First-principles data

1. InLa5S8 in I-4: r²SCAN highest longitudinal-optic (LO) polar mode frequency 296 1/cm
2. NaSi3BO8 in P-1, electrons: r²SCAN + SOC highest power factor normalised by the relaxation time at room temperature 3.0 ×10¹⁰ W/(m K² s), highest power factor normalised by the relaxation time at 600 K 8.3 ×10¹⁰ W/(m K² s), highest power factor normalised by the relaxation time at 900 K 15 ×10¹⁰ W/(m K² s)